Computed values

Crystal; Symmetry; Theory; Remark; Energy of mixing from LuAlO3 and LuGaO3 in the R3c structure [meV/atom]
rhombohedral ordered LuAl₀.₅Ga₀.₅O₃; R3, no. 146; DFT (PBE); doubtful: it includes the strain energy of another functional's geometry; 8.666